AgGeHf [I4/mmm] / PBEsol / electronic density of states near the Fermi level (within about 0.4 eV) 0.280 states/eV per atom